| formula | system | method | remark | result |
|---|---|---|---|---|
| the reaction Rh(Cp)* + H* → Rh* + CpH* on Rh(211) | - | harmonic transition-state theory on r2SCAN+rVV10//rev-vdW-DF2 | the same calculation in rev-vdW-DF2 missed its lab check on barriers; only an estimate, as no saddle converged; the slab's lower magnetic state isn't used | log10 of the forward rate constant in site⁻¹ s⁻¹ at 200 °C and unit coverages 2.8; log10 of the forward rate constant in site⁻¹ s⁻¹ at 300 °C and unit coverages 4.5; log10 of the forward rate constant in site⁻¹ s⁻¹ at 400 °C and unit coverages 5.8; 300 °C reverse rate constant per site at unit coverages, log10(k/s⁻¹) 10.3 |
| the reaction SiN(CH3)2* → N(CH3)2* + Si* on Si-terminated C49-TiSi2(021) (axes a < c < b) | - | harmonic transition-state theory on optB88-vdW//rev-vdW-DF2 | the same calculation in rev-vdW-DF2 missed its lab check on barriers | 200 °C forward rate constant, log10(k/s⁻¹) 5.6; 300 °C forward rate constant, log10(k/s⁻¹) 6.7; 400 °C forward rate constant, log10(k/s⁻¹) 7.4; 300 °C reverse rate constant per site at unit coverages, log10(k/s⁻¹) 6.7 |
| surface reaction Ir(CH2CHCH2)2_ads → Ir(CH2CHCH2)(CH2CHCH)_ads + H_ads on single-crystal Ir(111) | - | harmonic transition-state theory on rev-vdW-DF2 | this method missed its lab check on barriers; the barrier may be far too high, as the path may not begin at the reactant's lowest pose | 200 °C forward rate constant, log10(k/s⁻¹) 7.1; 300 °C forward rate constant, log10(k/s⁻¹) 8.2; 400 °C forward rate constant, log10(k/s⁻¹) 8.9; 300 °C reverse rate constant per site at unit coverages, log10(k/s⁻¹) 4.3 |
| surface reaction CH3C(O)CHCCH_ads → CH3CCHCCH_ads + O_ads on single-crystal Mo(321) | - | harmonic transition-state theory on optB88-vdW//rev-vdW-DF2 | the same calculation in rev-vdW-DF2 missed its lab check on barriers | 200 °C forward rate constant, log10(k/s⁻¹) 9.4; 300 °C forward rate constant, log10(k/s⁻¹) 10.0; 400 °C forward rate constant, log10(k/s⁻¹) 10.4; 300 °C reverse rate constant per site at unit coverages, log10(k/s⁻¹) -3.1 |
| CCC* + C* formation from the star isomer of C4* on the (10-15) surface of ruthenium | star-C4: three bare carbon atoms around a fourth | harmonic transition-state theory on rev-vdW-DF2 | this method missed its lab check on barriers | 200 °C forward rate constant, log10(k/s⁻¹) 9.5; 300 °C forward rate constant, log10(k/s⁻¹) 10.2; 400 °C forward rate constant, log10(k/s⁻¹) 10.7; 300 °C reverse rate constant per site at unit coverages, log10(k/s⁻¹) -0.4 |
| surface reaction CH3N(C)CH2CH(CH3)O_ads → CH3N(C)CH2CH(CH2)O_ads + H_ads on single-crystal Ni(111) | - | harmonic transition-state theory on RPBE//rev-vdW-DF2 | - | 200 °C forward rate constant, log10(k/s⁻¹) -1.4; 300 °C forward rate constant, log10(k/s⁻¹) 1.0; 400 °C forward rate constant, log10(k/s⁻¹) 2.8; 300 °C reverse rate constant per site at unit coverages, log10(k/s⁻¹) 7.3 |
| surface reaction CH3CH2O_ads → CH3CHO_ads + H_ads on single-crystal W(110) | - | harmonic transition-state theory on rev-vdW-DF2 | this method missed its lab check on barriers | 200 °C forward rate constant, log10(k/s⁻¹) 5.7; 300 °C forward rate constant, log10(k/s⁻¹) 7.0; 400 °C forward rate constant, log10(k/s⁻¹) 7.9; 300 °C reverse rate constant per site at unit coverages, log10(k/s⁻¹) 3.3 |
| reaction Ni(CH3CH(CH2)CH3)(tmeda)Cl* → Ni(CH3C(CH2)CH3)(tmeda)Cl* + H* on Al/Ni-terminated NiAl(110) | tmeda: tetramethylethylenediamine | harmonic transition-state theory on RPBE//rev-vdW-DF2 | - | 200 °C forward rate constant, log10(k/s⁻¹) -0.6; 300 °C forward rate constant, log10(k/s⁻¹) 1.9; 400 °C forward rate constant, log10(k/s⁻¹) 3.6; 300 °C reverse rate constant per site at unit coverages, log10(k/s⁻¹) -1.0 |
| CH2NH* → CHNH* + H* on the Si-terminated tetragonal WSi2(112) surface | - | harmonic transition-state theory on r2SCAN+rVV10//rev-vdW-DF2 | the same calculation in rev-vdW-DF2 missed its lab check on barriers | 200 °C forward rate constant, log10(k/s⁻¹) 0.9; 300 °C forward rate constant, log10(k/s⁻¹) 3.0; 400 °C forward rate constant, log10(k/s⁻¹) 4.5; 300 °C reverse rate constant per site at unit coverages, log10(k/s⁻¹) 3.9; log10 of the reactive sticking coefficient at 300 °C 0.0 |
| elementary step AlHI2* + * → AlI2* + H* on Al3Ta(110) with Al termination | - | harmonic transition-state theory on RPBE//rev-vdW-DF2 | - | 200 °C forward rate constant, log10(k/s⁻¹) 6.9; 300 °C forward rate constant, log10(k/s⁻¹) 8.1; 400 °C forward rate constant, log10(k/s⁻¹) 9.0; log10 of the reactive sticking coefficient at 300 °C 0.0 |
| dissociation of adsorbed SiH3Cl into adsorbed SiH3 and Cl on Ni/Si-terminated NiSi(111) at a preadsorbed Si coverage of 2.6 nm⁻² | periodic surface cell of 1.16 square nanometres | harmonic transition-state theory on rev-vdW-DF2 | this method missed its lab check on clean surfaces' barriers; the path may rise further; only an estimate, as no saddle converged | 200 °C forward rate constant, log10(k/s⁻¹) 6.3; 300 °C forward rate constant, log10(k/s⁻¹) 7.1; 400 °C forward rate constant, log10(k/s⁻¹) 7.7; 300 °C reverse rate constant per site at unit coverages, log10(k/s⁻¹) 0.7; log10 of the reactive sticking coefficient at 300 °C -5.2 |
| the reaction SiH3* → SiH2* + H* on Mo/Si-terminated tetragonal MoSi2(110) | - | harmonic transition-state theory on r2SCAN+rVV10//rev-vdW-DF2 | the same calculation in rev-vdW-DF2 missed its lab check on barriers | 200 °C forward rate constant, log10(k/s⁻¹) 11.4; 300 °C forward rate constant, log10(k/s⁻¹) 11.8; 400 °C forward rate constant, log10(k/s⁻¹) 12.0; 300 °C reverse rate constant per site at unit coverages, log10(k/s⁻¹) 7.9 |
| the reaction Al(C2H5)3* + ScI3* → Al(C2H5)3I* + ScI2* on Al/Sc-terminated Al3Sc(111) | - | harmonic transition-state theory on rev-vdW-DF2 | this method missed its lab check on barriers | log10 of the forward rate constant in site⁻¹ s⁻¹ at 200 °C and unit coverages -1.3; log10 of the forward rate constant in site⁻¹ s⁻¹ at 300 °C and unit coverages 1.2; log10 of the forward rate constant in site⁻¹ s⁻¹ at 400 °C and unit coverages 3.0; 300 °C reverse rate constant per site at unit coverages, log10(k/s⁻¹) 10.0 |
| SiHN(C(CH3)(NCH3))(CH3)* → SiN(C(CH3)(NCH3))(CH3)* + H* on the Si-terminated CoSi2(111) surface | - | harmonic transition-state theory on rev-vdW-DF2 | this method missed its lab check on barriers | 200 °C forward rate constant, log10(k/s⁻¹) 2.8; 300 °C forward rate constant, log10(k/s⁻¹) 4.7; 400 °C forward rate constant, log10(k/s⁻¹) 6.0; 300 °C reverse rate constant per site at unit coverages, log10(k/s⁻¹) 1.1 |
| the reaction Zr(N(CH3)2)(Cp)* → Zr(N(CH3)2)* + (Cp)* on Si-terminated ZrSi2(021) (axes c < a < b) | - | harmonic transition-state theory on optB88-vdW//rev-vdW-DF2 | the same calculation in rev-vdW-DF2 missed its lab check on barriers; the barrier may be too low, as DFT didn't follow the whole path; a much lower path may exist | 200 °C forward rate constant, log10(k/s⁻¹) -3.6; 300 °C forward rate constant, log10(k/s⁻¹) -0.4; 400 °C forward rate constant, log10(k/s⁻¹) 1.9; 300 °C reverse rate constant per site at unit coverages, log10(k/s⁻¹) 6.8 |
| the reaction Ir(CH3C(O)CHC(CH2)O)(CO)2* → Ir(CO)2* + CH3C(O)CHC(CH2)O* on Si-terminated IrSi(011) (axes b < a < c) | - | harmonic transition-state theory on optB88-vdW//rev-vdW-DF2 | the same calculation in rev-vdW-DF2 missed its lab check on barriers; a bond is so stretched that an adsorbate may be little more than its pieces | 200 °C forward rate constant, log10(k/s⁻¹) 8.0; 300 °C forward rate constant, log10(k/s⁻¹) 8.8; 400 °C forward rate constant, log10(k/s⁻¹) 9.3 |
| reaction Rh(acac)* + H* → Rh* + Hacac* on Si-terminated MnP-type RhSi(011) (axes b < a < c) | Hacac: acetylacetone (enol), acac: acetylacetonate | harmonic transition-state theory on RPBE//rev-vdW-DF2 | the saddle is only one stage's, and another may be higher; the barrier may be far too high, as the path may not begin at the reactant's lowest pose; DFT didn't follow the whole path | log10 of the forward rate constant in site⁻¹ s⁻¹ at 200 °C and unit coverages -1.3; log10 of the forward rate constant in site⁻¹ s⁻¹ at 300 °C and unit coverages 1.5; log10 of the forward rate constant in site⁻¹ s⁻¹ at 400 °C and unit coverages 3.5; 300 °C reverse rate constant per site at unit coverages, log10(k/s⁻¹) 12.0 |
| the reaction NH* → H* + N* on Mo/N-terminated β-Mo2N(001) | - | harmonic transition-state theory on optB88-vdW//rev-vdW-DF2 | the same calculation in rev-vdW-DF2 missed its lab check on barriers | 200 °C forward rate constant, log10(k/s⁻¹) 2.5; 300 °C forward rate constant, log10(k/s⁻¹) 4.4; 400 °C forward rate constant, log10(k/s⁻¹) 5.7; 300 °C reverse rate constant per site at unit coverages, log10(k/s⁻¹) 2.7 |
| reaction Si(CH3)3(OC(CF3)(CHC(CF3)(O)))* → hfac* + Si(CH3)3* on Cu(111) | hfac: hexafluoroacetylacetonate | harmonic transition-state theory on optB88-vdW//rev-vdW-DF2 | the same calculation in rev-vdW-DF2 missed its lab check on barriers | 200 °C forward rate constant, log10(k/s⁻¹) -2.4; 300 °C forward rate constant, log10(k/s⁻¹) 0.3; 400 °C forward rate constant, log10(k/s⁻¹) 2.2; 300 °C reverse rate constant per site at unit coverages, log10(k/s⁻¹) 3.3; log10 of the reactive sticking coefficient at 300 °C -10.6 |
| reaction Ni(CH2CCH2)* → Ni* + CH2CCH2* on Ni-terminated δ-Ni2Si(100) (axes b < a < c) | - | harmonic transition-state theory on optB88-vdW//rev-vdW-DF2 | the same calculation in rev-vdW-DF2 missed its lab check on barriers | 200 °C forward rate constant, log10(k/s⁻¹) 9.2; 300 °C forward rate constant, log10(k/s⁻¹) 9.8; 400 °C forward rate constant, log10(k/s⁻¹) 10.3; 300 °C reverse rate constant per site at unit coverages, log10(k/s⁻¹) 10.0 |
| dissociation of adsorbed Al(CH3CH(CH2)CH3)F2 into adsorbed Al(CH3CH(CH2)CH3)F and F on Al/Co-terminated CoAl(110) | - | harmonic transition-state theory on RPBE//rev-vdW-DF2 | - | 200 °C forward rate constant, log10(k/s⁻¹) 7.0; 300 °C forward rate constant, log10(k/s⁻¹) 8.1; 400 °C forward rate constant, log10(k/s⁻¹) 8.9; 300 °C reverse rate constant per site at unit coverages, log10(k/s⁻¹) 11.5; log10 of the reactive sticking coefficient at 300 °C -4.0 |
| NH* → H* + N* on Al-terminated θ-CuAl2(001) | - | harmonic transition-state theory on rev-vdW-DF2 | this method missed its lab check on barriers | 200 °C forward rate constant, log10(k/s⁻¹) -3.9; 300 °C forward rate constant, log10(k/s⁻¹) -0.9; 400 °C forward rate constant, log10(k/s⁻¹) 1.3; 300 °C reverse rate constant per site at unit coverages, log10(k/s⁻¹) 3.0 |
| the reaction CH2N* → CH2* + N* on Si-terminated NbSi2(10-12) | - | harmonic transition-state theory on optB88-vdW//rev-vdW-DF2 | the same calculation in rev-vdW-DF2 missed its lab check on barriers; the surface itself rearranges | 200 °C forward rate constant, log10(k/s⁻¹) 4.0; 300 °C forward rate constant, log10(k/s⁻¹) 5.6; 400 °C forward rate constant, log10(k/s⁻¹) 6.7; 300 °C reverse rate constant per site at unit coverages, log10(k/s⁻¹) 0.6 |
| reaction AlCpI* → Al(Cp)* + I* on Al/Rh-terminated RhAl(110) | - | harmonic transition-state theory on r2SCAN+rVV10//rev-vdW-DF2 | the same calculation in rev-vdW-DF2 missed its lab check on barriers; the barrier may be far too high, as the path may not begin at the reactant's lowest pose | 200 °C forward rate constant, log10(k/s⁻¹) 7.0; 300 °C forward rate constant, log10(k/s⁻¹) 8.3; 400 °C forward rate constant, log10(k/s⁻¹) 9.1; 300 °C reverse rate constant per site at unit coverages, log10(k/s⁻¹) 1.7 |